Within r2SCAN, the silver titanium chromium oxide Ag2TiCrO4 (Imma, no. 74) is found to have a magnetic moment of 0.00 μB/atom. rhombohedral BiFeO3 ((0001) biaxial strain, ε = +2.25%) was studied in TPSS, where its magnetic moment equals 0.00 μB/atom. In the lab, BiFeO3 (perovskite) shows a saturation moment per atom of 0.01 μB (in a saturating field, 5 K, weak ferromagnetism of canted antiferromagnet, epitaxial film, SQUID magnetometry).